## diamond(100)-(2×1), with one H on each dimer atom, etch step (*C)2(*CH)CH + HF(g) → (*C)2(*CH)CF + H2(g) (HF replacing H), simulation cell of 1.01 nm²
HSE06-D3(BJ)//r2SCAN+rVV10 results
remark: its k-points omit Γ, so the gap may be too wide
vacuum-aligned lowest unoccupied level of the product slab, free of gaseous products: -0.82 eV

## solid Ti(C4H10Se)2Cl4 (C4H10Se has SMILES CC[Se]CC), 4 formula units per primitive cell of the P21/c molecular crystal
PBE0-D4//rev-vdW-DF2 results
remark: the same calculation in rev-vdW-DF2 missed its lab check on differences between like compounds
solid-to-gas enthalpy change at 298 K: 116.2 kJ/mol

## bare monoclinic HfO2(-111), surface Hf atom (bonded to 6 O, and to Br of the adsorbate; 1.3 Å below the adsorbate-free surface's top heavy atom; one of 4 alike) beside reacted SiBr4 (split into Br3Si (on Hf and O) and Br (on Hf)), coverage 0.76 per nm²
r2SCAN ΔSCF on r2SCAN+rVV10 geometries results
remark: its lab check passed, but had no case like this; other products may be lower; less sure for a transition metal in a compound
EB(Hf 4f7/2) − EB(substrate Hf 4f7/2): 0.01 eV
Hf 4f7/2 initial-state shift vs. the substrate line: 0.03 eV
final-state term of ΔEB(Hf 4f7/2) relative to the substrate peak: -0.02 eV

## bare Mo(110), band of the C-O stretch of O bonded to C and three Mo (one mode per cell) at the reacting site after the step W(CO)6 → W(CO)5* + CO*, 1.1 nm² cell
GGA-PBEsol results
remark: the product may have lower forms
average length of the bonds undergoing the stretching vibration: 1.355 Å

## fcc Ag, Mn-vacancy complex, minimum-energy geometry along the jump path
RPBE results
remark: a rival form or path lies close; the same calculation in PBEsol missed its lab check
Ω_rel: -7.2 Å3

## amorphous Ga-Zn oxide (Ga:Zn = 1:1), Ga atom (neighbours O at 1.83 and 1.89 Å; H at 1.56 Å; nearest metal Zn at 2.54 Å; 1.56 Å from the defect) with the most spin in its sphere at an O vacancy with one H 2.5 Å away (charge 0; as H on metal; the missing O was bonded to 1 Ga and 2 Zn; the metals nearest to the vacant site are Ga at 1.6 Å, Zn at 1.7 Å, Zn at 2.3 Å, Ga at 3.2 Å and Ga at 3.4 Å)
HSE06 on r2SCAN geometries results
remark: a learned potential made the glass; this form is never the stable one in HSE06
Ns↑ − Ns↓ in the atom's PAW sphere: 0.040 electrons
p contribution to the atom's net spin in its projector augmented-wave (PAW) sphere: 0.123 electrons
on-site d spin population (PAW sphere): 0.014 electrons

## gas-phase ligand exchange CoCp2 + Al(CH3)3 → Co(CH3)Cp + Al(CH3)2Cp
PBE0-D3(BJ)//ωB97X-D3(BJ) results
remark: not checked against measurements; spin-contaminated
transition-state enthalpy (298 K, doublet, step 1 of 2) relative to infinitely separated reactants: 59.6 kJ/mol

## Zn substituting for Ni at the (011) twin boundary in MnP-type NiSi, one solute atom per 0.66 nm²
r2SCAN meta-GGA results
remark: not checked against measurements
energy of the solute at its most stable segregation site minus that on a substitutional site in bulk NiSi: -0.59 eV

## clean Ge(111) 2×2 surface with Ge adatoms, neutral Al atom on Ge's site, A = 1.66 nm² per surface cell
RPBE//r2SCAN+rVV10 results
remark: r2SCAN+rVV10 missed its lab check; may include the trapping of the dopant's carrier
L6-to-adatom-site segregation energy, negative if favourable: -0.06 eV
sixth-to-top-layer segregation energy for the site under an adatom, negative if favorable: 0.09 eV
segregation energy from the sixth atomic layer to the top atomic layer (a threefold site), negative if favourable: 0.72 eV
total-energy difference E_2nd layer − E_6th layer: 0.37 eV
E_seg (layer 6 → layer 3), negative if favorable: -0.10 eV

## clean AlN(11-20), reaction Zn(C2H5)2(g) → ZnC2H5* + C2H5* (dissociative adsorption; ZnC2H5 goes to the N atom and C2H5 to the Al atom) at two bonded surface atoms (bare Al and bare N), 1.07 nm² cell
r2SCAN+rVV10 results
remark: the path is probably at a poor site
newly formed Zn–N bond distance in the final state: 1.86 Å
newly formed C–Al bond distance in the final state: 1.99 Å

## amorphous In-Zn oxide (In:Zn = 5:1), H atom (of a hydroxyl; nearest O at 0.972 and 2.17 Å; its O has Zn at 2.06 Å (which has 4 O), In at 2.21 Å (5 O), In at 2.46 Å (6 O)) at an O vacancy holding two H (charge +2; as one H on metal and a hydroxyl; the missing O was bonded to 3 In; nearest metals In at 2.0 Å, In at 2.1 Å, In at 2.3 Å, Zn at 3.4 Å and In at 3.6 Å)
HSE06 on r2SCAN geometries results
remark: such values missed their lab check, which had only other elements; a learned potential made the glass
²H NMR quadrupolar coupling parameter C_Q: 0.283 MHz
electric field gradient asymmetry parameter: 0.06

## amorphous gallium zinc oxide with an atomic Ga:Zn ratio of 2:1, O atom (neighbours Ga at 1.84 Å (which has 4 O), Ga at 1.88 Å (3 O), Zn at 1.94 Å (4 O); 2.94 Å from the defect) at an O vacancy (charge 0; the missing O was bonded to 3 Ga; nearest metals Ga at 1.4 Å, Ga at 1.9 Å, Ga at 2.7 Å, Zn at 3.2 Å and Ga at 3.5 Å)
r2SCAN with half a core hole results
remark: such values missed their lab check; a learned potential made the glass
O K-edge NEXAFS onset shift referenced to the same atom without the defect: -0.38 eV
E_centroid(with defect) − E_centroid(without defect) for the same atom's O K-edge absorption: -0.07 eV

## intermetallic Al3Zr (No. 221), pair made of the O interstitial and an Al vacancy defect
LAK + defect scattering theory results
remark: not checked against measurements; probably only metastable against splitting into two defects
residual resistivity per atomic percent in the dilute limit: 15.2 μΩ cm per at.%

## Mg_5 cluster on α-cristobalite SiO2(101) (2.4 OSiMe3/nm², 2.4 OH/nm²), most favorable adsorption geometry found, cluster unreacted with the surface
rev-vdW-DF2 results
remark: the same calculation in r2SCAN+rVV10 missed its lab check; may include a change of the surface itself; an atom lies within the surface; rests on an intact structure that is metastable against reacting with the surface
E/atom above the bulk metal: 1.00 eV
cluster binding energy per atom with respect to atoms in vacuum (> 0 if bound): 0.38 eV
dissociation energy into adsorbed 3-atom and 2-atom clusters: 0.68 eV

## solid Gd(C9H15O2)3(phen) (C9H15O2 has SMILES CC(C)C(=O)C=C([O-])C(C)C), molecular crystal, SG P21/c, 4 f.u./primitive cell, hypothetical packing modeled on the Dy analog
r2SCAN-D4//rev-vdW-DF2 results
remark: the same calculation in rev-vdW-DF2 missed its lab check on differences between like compounds
electronic sublimation energy (no vibrational corrections): 179.0 kJ/mol
sublimation enthalpy at 298 K from the static energy with a −2RT correction: 174.1 kJ/mol
static sublimation energy (D4 dispersion term only): 129.7 kJ/mol

## the gas-phase abstraction Ru(cymene)(chd) + OH → Ru(cyclo[CH2CHCHCHCHCH])(cymene) + H2O, chd: 1,3-cyclohexadiene, cymene: p-cymene
PBE0-D3(BJ)//ωB97X-D3(BJ) results
remark: the same calculation in ωB97M-V missed its lab check on activation energies
enthalpy of activation at 298 K (doublet pathway, from separated reactants): -19.1 kJ/mol